[r2SCAN] V3Cr3Pd2 (R32) (remark: doubtful): mixing energy relative to V3Pd and Cr3Pd in the Pm-3n structure = -187.0 meV atom⁻¹, Poisson's ratio (Hill) = 0.237, aggregate compressional wave velocity V_P = 5.632 km s⁻¹, aggregate shear-wave velocity V_S = 3.305 km s⁻¹, θ_D from the mean sound velocity = 453.2 K